Simulation summary

At the PET-OMAD-S (machine-learned potential) level, a substitutional selenium impurity at the tellurium site in Sc6CrTe2 [P-62m] (1 in 6) shows a substitutional energy of -0.48 eV.